rhombohedral Cu6SeS3Cl4 in R3 | GGA-PBEsol | energy of mixing ΔE_mix (reference states: Cu3Se2Cl2 and Cu3S2Cl2, both in space group I213): -0.500 meV atom⁻¹